DFT results

Compound	Space group	Theory	Bulk elastic modulus [GPa]
CaLaIr2Al	Imm2	r²SCAN	101